compound	case	theory	remark	result
the reaction HCOOH* → CHOH* + O* on Ru(0001) precovered with 0.6 cymene per nm²	1.59 nm² cell, cymene: p-cymene	harmonic transition-state theory on optB88-vdW//rev-vdW-DF2	the same calculation in rev-vdW-DF2 missed its lab check on clean surfaces' barriers	log10 k$_{f}$(200 °C) in s⁻¹ 6.5; log10 k$_{f}$(300 °C) in s⁻¹ 7.5; log10 k$_{f}$(400 °C) in s⁻¹ 8.2
reaction Rh(acac)(CO)$_{2}$* → Rh(acac)(CO)* + CO* on Rh(211) precovered with 7.9 NH per nm²	1.78 nm² cell, acac: acetylacetonate	harmonic transition-state theory on rev-vdW-DF2	this method missed its lab check on clean surfaces' barriers; the barrier may be too high, as the path starts above the reactants' lowest state; the layer rearranges into a higher form than its reference, and a lower one may exist; may be too fast, as any rise to the separated fragments isn't counted	log10 k$_{f}$(200 °C) in s⁻¹ 9.1; log10 k$_{f}$(300 °C) in s⁻¹ 9.8; log10 k$_{f}$(400 °C) in s⁻¹ 10.3; log₁₀ of the reaction probability per gas-surface collision at 300 °C, without blocking by the layer 0.0
the reaction CH3CH2OH* → CH2CH2OH* + H* on Ir(111) precovered with 1.9 (EtCp) per nm²	1.61 nm² cell	harmonic transition-state theory on optB88-vdW//rev-vdW-DF2	the same calculation in rev-vdW-DF2 missed its lab check on clean surfaces' barriers	log10 k$_{f}$(200 °C) in s⁻¹ 1.4; log10 k$_{f}$(300 °C) in s⁻¹ 3.1; log10 k$_{f}$(400 °C) in s⁻¹ 4.2; log10 of the backward rate constant in site⁻¹ s⁻¹ at 300 °C and unit coverages 5.5
reaction TiCpCl3* → TiCpCl2* + Cl* on Si-terminated C54-TiSi2(111) precovered with 13.9 H per nm²	slab cell with a surface area of 1.36 nm²	harmonic transition-state theory on optB88-vdW//rev-vdW-DF2	the same calculation in rev-vdW-DF2 missed its lab check on clean surfaces' barriers; the surface itself rearranges; may include a further rebuilding of the surface; may be too fast, as any rise to the separated fragments isn't counted	log10 k$_{f}$(200 °C) in s⁻¹ 2.5; log10 k$_{f}$(300 °C) in s⁻¹ 4.1; log10 k$_{f}$(400 °C) in s⁻¹ 5.2; log₁₀ of the reaction probability per gas-surface collision at 300 °C, without blocking by the layer -7.2
Al(C$_{2}$H$_{5}$)$_{3}$Cl* → Al(C$_{2}$H$_{5}$)$_{2}$Cl* + C$_{2}$H$_{5}$* on Al/Ru-terminated RuAl(110)	-	harmonic transition-state theory on RPBE//rev-vdW-DF2	a bond is so stretched that an adsorbate may be little more than its pieces	log10 k$_{f}$(200 °C) in s⁻¹ 9.4; log10 k$_{f}$(300 °C) in s⁻¹ 10.0; log10 k$_{f}$(400 °C) in s⁻¹ 10.4
the reaction HfNCl3* + H* → HfNCl2* + HCl* on Hf/N-terminated HfN(100)	-	harmonic transition-state theory on rev-vdW-DF2	this method missed its lab check on barriers; freeing the products takes more than this barrier; a much lower path may exist; the path's real top is probably higher; only an estimate, as no saddle converged; a reactant or product has no intact minimum	log₁₀(k$_{1}$/s⁻¹), forward step, per site with θ = 1 for each adsorbed reactant, T = 200 °C -15.4; log₁₀(k$_{1}$/s⁻¹), forward step, per site with θ = 1 for each adsorbed reactant, T = 300 °C -10.4; log₁₀(k$_{1}$/s⁻¹), forward step, per site with θ = 1 for each adsorbed reactant, T = 400 °C -6.9
elementary step Ni(CH$_{2}$CHCH$_{2}$)$_{2}$* → Ni(CH$_{2}$CHCH$_{2}$)(CH$_{2}$CHCH)* + H* on the Si termination of NiSi$_{2}$(111) at 15.6 nm⁻² Ni precoverage	slab cell with a surface area of 1.15 nm²	harmonic transition-state theory on RPBE//rev-vdW-DF2	an adsorbed state may be short-lived; the barrier may be too low, as DFT didn't follow the whole path; may be too fast, as any rise to the separated fragments isn't counted	log10 k$_{f}$(200 °C) in s⁻¹ 7.6; log10 k$_{f}$(300 °C) in s⁻¹ 8.5; log10 k$_{f}$(400 °C) in s⁻¹ 9.1
BHF$_{2}$* → BF$_{2}$* + H* on Pt(111)	-	harmonic transition-state theory on RPBE//rev-vdW-DF2	no saddle was found on the path	log10 k$_{f}$(200 °C) in s⁻¹ 12.8; log10 k$_{f}$(300 °C) in s⁻¹ 12.9; log10 k$_{f}$(400 °C) in s⁻¹ 13.0; log10 of the backward rate constant in site⁻¹ s⁻¹ at 300 °C and unit coverages 6.4; log10 of the reaction probability per gas-surface collision at 300 °C -2.2
the reaction CH2C* → CH2* + C* on Al-terminated D023-ZrAl3(110)	-	harmonic transition-state theory on r²SCAN+rVV10//rev-vdW-DF2	the same calculation in rev-vdW-DF2 missed its lab check on barriers	log10 k$_{f}$(200 °C) in s⁻¹ -3.8; log10 k$_{f}$(300 °C) in s⁻¹ -0.8; log10 k$_{f}$(400 °C) in s⁻¹ 1.3; log10 of the backward rate constant in site⁻¹ s⁻¹ at 300 °C and unit coverages -0.9
the reaction SiBrI* → SiI* + Br* on Si-terminated Mo5Si3(110)	-	harmonic transition-state theory on RPBE//rev-vdW-DF2	-	log10 k$_{f}$(200 °C) in s⁻¹ 6.1; log10 k$_{f}$(300 °C) in s⁻¹ 7.3; log10 k$_{f}$(400 °C) in s⁻¹ 8.1; log10 of the backward rate constant in site⁻¹ s⁻¹ at 300 °C and unit coverages 3.8
decomposition of surface-bound CH$_{3}$CH(CH$_{3}$)OH to surface-bound CH$_{3}$CH(CH$_{3}$)O and H on Mo(110) with 5.3 coadsorbed I atoms per nm²	slab cell with a surface area of 1.12 nm²	harmonic transition-state theory on rev-vdW-DF2	this method missed its lab check on clean surfaces' barriers; may be too fast, as any rise to the separated fragments isn't counted	log10 k$_{f}$(200 °C) in s⁻¹ 9.4; log10 k$_{f}$(300 °C) in s⁻¹ 10.0; log10 k$_{f}$(400 °C) in s⁻¹ 10.4
elementary step SiH$_{3}$Cl* → SiH$_{3}$* + Cl* on the Cl-precovered (9.9 per nm²) Si-terminated CoSi$_{2}$(111) surface	slab cell with a surface area of 1.12 nm²	harmonic transition-state theory on rev-vdW-DF2	this method missed its lab check on clean surfaces' barriers; the surface itself rearranges; the layer has a lower arrangement that the search missed; the saddle has no imaginary mode on a rigid slab; the layer rearranges into a higher form than its reference, and a lower one may exist; may include a further rebuilding of the surface; DFT didn't follow the whole path	log10 k$_{f}$(200 °C) in s⁻¹ -28.4; log10 k$_{f}$(300 °C) in s⁻¹ -21.8; log10 k$_{f}$(400 °C) in s⁻¹ -17.1
reaction Al(C$_{2}$H$_{5}$)$_{3}$I* → Al(C$_{2}$H$_{5}$)$_{2}$I* + C$_{2}$H$_{5}$* on Al/Cu-terminated θ-CuAl$_{2}$(101)	-	harmonic transition-state theory on optB88-vdW//rev-vdW-DF2	the same calculation in rev-vdW-DF2 missed its lab check on barriers; the surface itself rearranges; the barrier may be too low, as DFT didn't follow the whole path	log10 k$_{f}$(200 °C) in s⁻¹ 6.1; log10 k$_{f}$(300 °C) in s⁻¹ 7.1; log10 k$_{f}$(400 °C) in s⁻¹ 7.9
the reaction SiH3CH3* → SiH2CH3* + H* on Si-terminated MnP-type RhSi(011) (axes b < a < c) precovered with 10.1 F per nm²	1.58 nm² cell	harmonic transition-state theory on optB88-vdW//rev-vdW-DF2	the same calculation in rev-vdW-DF2 missed its lab check on clean surfaces' barriers; the surface itself rearranges; the layer rearranges into a lower form than its reference; the layer has a lower arrangement that the search missed; counts from the reactant's rearranged layer; may include a further rebuilding of the surface; the barrier may be too low, as DFT didn't follow the whole path	log10 k$_{f}$(200 °C) in s⁻¹ 10.4; log10 k$_{f}$(300 °C) in s⁻¹ 10.7; log10 k$_{f}$(400 °C) in s⁻¹ 10.9
the reaction cyclo[CH(CH3)CH2CH2CH2CH2]* → cyclo[C(CH3)CH2CH2CH2CH2]* + H* on Si-terminated ZrSi2(021) (axes c < a < b)	-	harmonic transition-state theory on rev-vdW-DF2	this method missed its lab check on barriers	log10 k$_{f}$(200 °C) in s⁻¹ 3.0; log10 k$_{f}$(300 °C) in s⁻¹ 4.7; log10 k$_{f}$(400 °C) in s⁻¹ 6.0; log10 of the backward rate constant in site⁻¹ s⁻¹ at 300 °C and unit coverages 0.7; log10 of the reaction probability per gas-surface collision at 300 °C -7.6
surface reaction SiHCl$_{3}$(ads) → SiCl$_{3}$(ads) + H(ads) on Co/Si-terminated CoSi(100) initially covered with CO at 3.4 per nm²	slab cell with a surface area of 1.17 nm²	harmonic transition-state theory on RPBE//rev-vdW-DF2	an adsorbed state may be short-lived; an earlier saddle may be higher; may be too fast, as any rise to the separated fragments isn't counted	log10 k$_{f}$(200 °C) in s⁻¹ 5.1; log10 k$_{f}$(300 °C) in s⁻¹ 6.4; log10 k$_{f}$(400 °C) in s⁻¹ 7.3
formation of CH$_{2}$CCHCCH* and H* from adsorbed CH$_{3}$CCHCCH on (010)-oriented ScSi with Sc/Si surface termination (Miller indices for c < a < b)	-	harmonic transition-state theory on rev-vdW-DF2	this method missed its lab check on barriers	log10 k$_{f}$(200 °C) in s⁻¹ 5.6; log10 k$_{f}$(300 °C) in s⁻¹ 6.8; log10 k$_{f}$(400 °C) in s⁻¹ 7.6; log10 of the backward rate constant in site⁻¹ s⁻¹ at 300 °C and unit coverages 7.0
reaction Ti(N(CH3)2)Cl* → TiCl* + N(CH3)2* on Si/Ti-terminated Ti5Si3(0001)	-	harmonic transition-state theory on optB88-vdW//rev-vdW-DF2	the same calculation in rev-vdW-DF2 missed its lab check on barriers; the program warned about an electronic state	log10 k$_{f}$(200 °C) in s⁻¹ 7.0; log10 k$_{f}$(300 °C) in s⁻¹ 8.0; log10 k$_{f}$(400 °C) in s⁻¹ 8.7; log10 of the backward rate constant in site⁻¹ s⁻¹ at 300 °C and unit coverages 8.9
the reaction RuCl2(CO)3* → RuCl2(CO)2* + CO* on Ru/Si-terminated CsCl-type RuSi(110) precovered with 4.1 I per nm²	0.97 nm² cell	harmonic transition-state theory on r²SCAN+rVV10//rev-vdW-DF2	the same calculation in rev-vdW-DF2 missed its lab check on clean surfaces' barriers; may be too fast, as any rise to the separated fragments isn't counted	log10 k$_{f}$(200 °C) in s⁻¹ -7.5; log10 k$_{f}$(300 °C) in s⁻¹ -4.4; log10 k$_{f}$(400 °C) in s⁻¹ -2.1; log₁₀ of the reaction probability per gas-surface collision at 300 °C, without blocking by the layer -5.7
Ta(CH$_{3}$O)$_{4}$N* + H* → Ta(CH$_{3}$O)$_{3}$N* + CH$_{3}$OH* on the N-terminated ε-TaN(10-11) surface	-	harmonic transition-state theory on optB88-vdW//rev-vdW-DF2	the same calculation in rev-vdW-DF2 missed its lab check on barriers; the saddle is only one stage's, and another may be higher; a lower path, on which other bonds change too, may exist; a much lower path may exist; DFT didn't follow the whole path	log₁₀(k$_{1}$/s⁻¹), forward step, per site with θ = 1 for each adsorbed reactant, T = 200 °C -7.4; log₁₀(k$_{1}$/s⁻¹), forward step, per site with θ = 1 for each adsorbed reactant, T = 300 °C -3.7; log₁₀(k$_{1}$/s⁻¹), forward step, per site with θ = 1 for each adsorbed reactant, T = 400 °C -1.1; log10 of the backward rate constant in site⁻¹ s⁻¹ at 300 °C and unit coverages 1.0
decomposition of adsorbed BH$_{2}$N(C(CH$_{3}$)(NCH(CH$_{3}$)$_{2}$))(CH(CH$_{3}$)$_{2}$) to adsorbed N,N'-diisopropylacetamidinate and adsorbed BH$_{2}$ on Cu(111)	iPr-amd: N,N'-diisopropylacetamidinate	harmonic transition-state theory on rev-vdW-DF2	this method missed its lab check on barriers; a lower, chelated state may have been missed	log10 k$_{f}$(200 °C) in s⁻¹ 1.0; log10 k$_{f}$(300 °C) in s⁻¹ 3.1; log10 k$_{f}$(400 °C) in s⁻¹ 4.6
CH$_{3}$OH* → CH$_{3}$O* + H* on η2-CuAl(001) (Al/Cu-terminated, axis convention b < c < a)	-	harmonic transition-state theory on RPBE//rev-vdW-DF2	-	log10 k$_{f}$(200 °C) in s⁻¹ 8.8; log10 k$_{f}$(300 °C) in s⁻¹ 9.4; log10 k$_{f}$(400 °C) in s⁻¹ 9.9; log10 of the backward rate constant in site⁻¹ s⁻¹ at 300 °C and unit coverages 2.4; log10 of the reaction probability per gas-surface collision at 300 °C -3.2
the reaction CH3CH(CH2)NC(CH2)NCH(CH3)CH3* → CH3CH(CH3)NC(CH2)NCH(CH2)CH2* + H* on Ni/Si-terminated NiSi(010) (axes b < a < c)	-	harmonic transition-state theory on r²SCAN+rVV10//rev-vdW-DF2	the same calculation in rev-vdW-DF2 missed its lab check on barriers; the surface itself rearranges	log10 k$_{f}$(200 °C) in s⁻¹ 3.0; log10 k$_{f}$(300 °C) in s⁻¹ 4.7; log10 k$_{f}$(400 °C) in s⁻¹ 5.9
the reaction AlCl3* → AlCl2* + Cl* on Al/Sc-terminated Al3Sc(111) precovered with 10.3 Sc per nm²	1.16 nm² cell	harmonic transition-state theory on optB88-vdW//rev-vdW-DF2	the same calculation in rev-vdW-DF2 missed its lab check on clean surfaces' barriers; the program warned about an electronic state; an adsorbed state may be short-lived; it may split as it lands; the surface itself rearranges; may be too fast, as any rise to the separated fragments isn't counted	log10 k$_{f}$(200 °C) in s⁻¹ 11.2; log10 k$_{f}$(300 °C) in s⁻¹ 11.5; log10 k$_{f}$(400 °C) in s⁻¹ 11.7